Computed values

compound & system & theory & remark & result \\
\hline
bare Ru(0001) & reaction [C5H6O2]H* + Ti(NMe2)4 → [C5H6O2]Ti(NMe2)3* + HNMe2 (Ti(NMe2)4 = tetrakis(dimethylamido)titanium) at a full inhibitor layer of acetylacetone (enol) (bound by Hacac → C5H7O2* + ½ H2; 2.5 per nm²), 1.57 nm² cell, gas at 10 Pa & transition-state theory on r2SCAN+rVV10 & not checked against measurements; with estimated vibrations & log10 of the net rate per site in s⁻¹ at 150 °C, ignoring competing reactions -1.4; log10 of the net rate per site in s⁻¹ at 250 °C, ignoring competing reactions -2.4; log10 of the net rate per site in s⁻¹ at 350 °C, ignoring competing reactions -3.1 \\
bare tungsten(110) & reaction MoCl5 → MoCl4* + Cl* at a full inhibitor layer of butanethiol (bound by BuSH → C4H9* + S* + ½ H2; 2.7 per nm²), 1.48 nm² cell, gas at 10 Pa & transition-state theory on rev-vdW-DF2//r2SCAN+rVV10 & not checked against measurements; its electronic state is in doubt; the inhibitors move aside, over an unknown barrier; the product can fall back, so it assumes a further step that takes 1 s; with estimated vibrations & log10 of the net rate per site in s⁻¹ at 250 °C, ignoring competing reactions 1.4; log10 of the net rate per site in s⁻¹ at 400 °C, ignoring competing reactions 1.3; log10 of the net rate per site in s⁻¹ at 550 °C, ignoring competing reactions 1.2 \\
amorphous SiO2 with 4.1 OH per nm² & reaction O-H* + Ta(NtBu)(NMe2)3 → O-Ta(NtBu)(NMe2)2* + HNMe2 (Ta(NtBu)(NMe2)3 = (tert-butylimido)tris(dimethylamido)tantalum), 1.45 nm² cell, gas at 10 Pa & transition-state theory on HSE06-D3(BJ)//r2SCAN+rVV10 & r2SCAN+rVV10 missed its lab check on sticking probabilities; a lower path may exist; one patch of a glass that a learned potential made; the saddle may be that of another motion; the slab has a lower form & log10 of the net rate per site in s⁻¹ at 150 °C, ignoring competing reactions 4.1; log10 of the net rate per site in s⁻¹ at 250 °C, ignoring competing reactions 4.1; log10 of the net rate per site in s⁻¹ at 350 °C, ignoring competing reactions 4.0; log10 of the net rate per site in s⁻¹ at 450 °C, ignoring competing reactions 3.9 \\
β-Si3N4(0001) surface with OH and NH densities of 6.0 and 6.0 nm⁻², respectively & reaction N-H* + MoOF4 → N-MoOF3* + HF, 1.50 nm² cell, gas at 10 Pa & transition-state theory on HSE06-D3(BJ)//r2SCAN+rVV10 & r2SCAN+rVV10 missed its lab check on sticking probabilities; a lower path may exist; includes a surface proton's move; other bonds change too; the slab has a lower form; with estimated vibrations & log10 of the net rate per site in s⁻¹ at 150 °C, ignoring competing reactions -16.4; log10 of the net rate per site in s⁻¹ at 250 °C, ignoring competing reactions -13.2; log10 of the net rate per site in s⁻¹ at 350 °C, ignoring competing reactions -11.0; log10 of the net rate per site in s⁻¹ at 450 °C, ignoring competing reactions -9.5 \\